Calculated properties

HSE06 ΔSCF on r2SCAN geometries predicts that an In atom (neighbours O at 2.05, 2.22, 2.24, 2.38 and 2.42 Å; H at 1.80 Å; nearest metal Zn at 2.86 Å; 1.8 Å from the defect) at interstitial H (charge -1; as H on metal; nearest metals In at 1.8 Å, Ga at 2.4 Å, Ga at 2.9 Å, In at 2.9 Å and Zn at 3.0 Å) in a-In–Ga–Zn–O with cation ratio In:Ga:Zn = 3:2:1 (remark: not checked against measurements; a learned potential made the glass; usually not the lowest form at this charge; without the cell's charged background, about 0.2 eV higher per unit of positive charge) has an In 3d chemical shift in binding energy, referenced to the average of all In sites in the defect-free film of 0.06 eV. r2SCAN ΔSCF predicts that an In atom (with a share of the trapped electrons; neighbours O at 2.16, 2.25, 2.27 and 2.28 Å; nearest metal Zn at 2.72 Å; 1.8 Å from the defect) at an O vacancy (charge 0; the missing O was bonded to 2 In and 2 Zn; nearest metals Zn at 1.4 Å, In at 1.8 Å, Zn at 2.3 Å, In at 3.1 Å and Zn at 3.2 Å) in amorphous In-Ga-Zn oxide (In:Ga:Zn = 1:3:2) (remark: not checked against measurements; a learned potential made the glass) has an In 3d chemical shift in binding energy, referenced to the average of all In sites in the defect-free film of -0.27 eV.